Simulation summary

We ran SevenNet-l3i5 (machine-learned potential) on the (100) surface of La2Rh2In (P4/mbm) (11.4 Å film) and found that its specific surface energy is 0.73 J/m2.
When the (101) surface of Pd2AgCu3 (P4/mmm) (5.7 Å film) is calculated with r2SCAN+rVV10+SOC, the specific surface energy is 1.96 J/m2.
When a RhSn$_{4}$(110) slab (No. 142) (6.6 Å film) is calculated with HSE03 (remark: doubtful: it includes the strain energy of another functional's geometry), the specific surface energy is 0.73 J/m2.
When a MnPt$_{3}$Cu(001) slab (No. 63) (5.8 Å film) is calculated with r2SCAN+rVV10 (remark: not the ground state; doubtful: it includes the strain energy of another functional's geometry), the specific surface energy is 2.40 J/m2.
When an AgCuAl$_{3}$(110) slab (No. 107) (11.9 Å film) is calculated with r2SCAN, the specific surface energy is 1.21 J/m2.
When the (001) surface of K2MgH3F (Immm) (13.3 Å film) is calculated with PBEsol, the specific surface energy is 0.14 J/m2.
When a Sc$_{4}$SnBiN$_{2}$(11$\bar{2}$0) slab (No. 187) (6.6 Å film) is calculated with r2SCAN+D3(BJ), the specific surface energy is 1.50 J/m2.
When an Au$_{2}$Al(010) slab (No. 36) (8.9 Å film) is calculated with HSE06 (remark: doubtful: it includes the strain energy of another functional's geometry), the specific surface energy is 1.17 J/m2.
We ran WC on the (11-20) surface of KSrSb (P63/mmc) (11.5 Å film) (remark: doubtful: it includes the strain energy of another functional's geometry) and found that its specific surface energy is 0.49 J/m2.
We ran PET-OMat-S (machine-learned potential) on a Pd$_{2}$AuSn$_{4}$(110) slab (No. 12) (3.7 Å film) and found that its specific surface energy is 0.58 J/m2.
We ran PBEsol on a copper(II) tantalate(001) slab (No. 2) (11.9 Å film) (remark: not the ground state) and found that its specific surface energy is 1.36 J/m2.
When the (100) surface of Fe4Co5 (I4/mmm) (8.4 Å film) is calculated with PBEsol, the specific surface energy is 2.89 J/m2.
When the (001) surface of CsO4Br (I41/amd) (18.5 Å film) is calculated with SevenNet-l3i5 (machine-learned potential), the specific surface energy is 0.07 J/m2.
We ran PET-MAD-S 1.6+D3(BJ) (machine-learned potential) on an YInSe$_{3}$(11$\bar{2}$0) slab (No. 161) (14.1 Å film) and found that its specific surface energy is 0.65 J/m2.
When a red copper oxide(100) slab (No. 63) (11.0 Å film) is calculated with r2SCAN, the specific surface energy is 0.49 J/m2.
We ran rMS-RPBEl on a ScNi$_{2}$Cu$_{4}$(101) slab (No. 139) (11.2 Å film) (remark: doubtful: it includes the strain energy of another functional's geometry) and found that its specific surface energy is 1.79 J/m2.
When the (010) surface of NbW2Mo (Immm) (6.7 Å film) is calculated with HISS (remark: doubtful: it includes the strain energy of another functional's geometry), the specific surface energy is 3.78 J/m2.
When a Ba$_{4}$SbBr$_{5}$(110) slab (No. 12) (14.2 Å film) is calculated with r2SCAN, the specific surface energy is 0.34 J/m2.
When the (100) surface of MnCoNi2 (I4/mmm) (5.2 Å film) is calculated with LDA (remark: doubtful: it includes the strain energy of another functional's geometry), the specific surface energy is 3.36 J/m2.
When the (001) surface of B20 NiSi (P213) (6.7 Å film) is calculated with optPBE-vdW, the specific surface energy is 0.92 J/m2.
We ran r2SCAN on a Cd$_{2}$Mn$_{3}$O$_{8}$(110) slab (No. 12) (5.0 Å film) (remark: not the ground state) and found that its specific surface energy is 1.21 J/m2.
When a Sr$_{2}$CdTeO$_{6}$(010) slab (No. 12) (8.6 Å film) is calculated with r2SCAN, the specific surface energy is 1.16 J/m2.
When an AcScTeO$_{6}$(11$\bar{2}$0) slab (No. 149) (5.4 Å film) is calculated with HSE06, the specific surface energy is 1.13 J/m2.
When a TiCuAl$_{2}$(11$\bar{2}$0) slab (No. 166) (4.2 Å film) is calculated with PET-OMAD-S (machine-learned potential), the specific surface energy is 1.47 J/m2.
We ran PET-OMat-S (machine-learned potential) on a CrIr$_{5}$(110) slab (No. 123) (5.7 Å film) and found that its specific surface energy is 2.94 J/m2.
When a RuIr$_{2}$NiAl$_{4}$(110) slab (No. 99) (10.5 Å film) is calculated with r2SCAN+rVV10, the specific surface energy is 2.46 J/m2.
When an AgIn$_{4}$(001) slab (No. 87) (9.8 Å film) is calculated with PET-OMat-S (machine-learned potential) (remark: doubtful: the cells may differ in a second way, such as a distortion that only some of them made, so their differences needn't come from the stated change), the specific surface energy is 0.25 J/m2.
We ran HSE06 on a BaCaFeN$_{2}$(010) slab (No. 12) (4.9 Å film) (remark: not the ground state; doubtful: it includes the strain energy of another functional's geometry) and found that its specific surface energy is 0.61 J/m2.
We ran HSE06 on a Hf$_{4}$TiZn$_{5}$(101) slab (No. 123) (12.6 Å film) and found that its specific surface energy is 2.08 J/m2.
When a Ti$_{2}$MoFe(110) slab (No. 123) (8.5 Å film) is calculated with LDA (remark: doubtful: it includes the strain energy of another functional's geometry), the specific surface energy is 2.79 J/m2.
We ran PBEsol on a V$_{8}$Au(110) slab (No. 139) (6.3 Å film) and found that its specific surface energy is 3.31 J/m2.
When the (110) surface of Sr2Ca (I4/mmm) (14.5 Å film) is calculated with r2SCAN, the specific surface energy is 0.39 J/m2.